Calculated properties

## monoclinic aluminum niobate, interstitial niobium (Nb_i), growth conditions giving the lowest defect formation energy
r2SCAN with HSE06 band edges results
defect formation energy with E_F halfway between the VBM and CBM: 1.20 eV

## rhombohedral barium titanate [R3m], aluminum on the titanium site (AlTi), growth conditions giving the lowest defect formation energy
r2SCAN with HSE06 band edges results
defect formation energy with E_F halfway between the VBM and CBM: 0.54 eV